DFT results

Au3PdSn6 (P3m1)
functional: PBEsol
calculated bandgap: 0.00 eV

CGe2Si2 (Cm)
functional: HSE06
remark: doubtful
calculated bandgap: 0.32 eV